First-principles data

Within rev-vdW-DF2, MoBr4 adsorbed on Si-terminated tetragonal MoSi2(112) precovered with 6.5 Br per nm² (1.24 nm² cell) (remark: the surface itself rearranges; the layer has a lower arrangement that the search missed) is found to have an adsorbate net charge from Bader charge analysis of 0.05 e, an adsorbate-induced work function change of -0.16 eV and a largest harmonic frequency of the adsorbed species of 312 cm^-1.
Within r2SCAN+rVV10, hexafluoroacetylacetone (enol) adsorbed on fluorinated anatase TiO2(101), with 5.2 terminal F and 5.2 bridging F per nm² (coverage 0.86 per nm², intact) is found to have a Q_Bader(adsorbate), net of 0.01 e and an E_vac(after adsorption) − E_vac(before adsorption) of -0.03 eV.